With GGA-PBEsol, we obtain for CuMgBa2 [No. 160] a resistivity times mean free path, ρλ (mean over directions) of 21.18 10⁻¹⁶ Ω m², a resistivity times mean free path, ρλ (in the basal plane) of 18.57 10⁻¹⁶ Ω m², a resistivity times mean free path, ρλ (along c) of 29.48 10⁻¹⁶ Ω m², a Poisson's ratio (Hill average) of 0.366, a longitudinal speed of sound in a polycrystal of 2.206 km/s and a transverse speed of sound in a polycrystal of 1.014 km/s.
Calculations on MoWNbTa [No. 139] (biaxial ε_∥ = -1%, (001) plane) with MACE-MPA-0 (machine-learned potential) yield a lowest optical phonon at the zone centre (negative if imaginary) of 124.1 cm⁻¹.
Calculations on CuMgO2 [No. 67] (uniaxial strain ∥ [010]: -1.5%) with HSE yield a computed band gap of 0.00 eV.
With vdW-DF3-opt1, we obtain for GaPd2Sc3 [No. 123] a computed band gap of 0.00 eV.